Computed values

r²SCAN predicts that RhCo<sub>3</sub> [P6<sub>3</sub>/mmc] has a CIE 1976 lightness of 87, a redness (a*) of -1, a b* coordinate in CIELAB colour space of 0.00 and a CIELAB chroma of 1.
r²SCAN gives Ce<sub>3</sub>LaNa<sub>4</sub>S<sub>8</sub> [R-3m] an electron occupation of the 3p subshell per sulfur atom of 4.8 and an occupied S 3p band centre relative to the VBM of -3.09 eV.
r2SCAN+U predicts that TiAmSi<sub>3</sub>O<sub>9</sub> [P-6c2] has a formation energy from the elements of -3.17 eV/atom.
r²SCAN gives triclinic K4ZnW3O12 [#2] a formation energy from the elements of -2.31 eV/atom.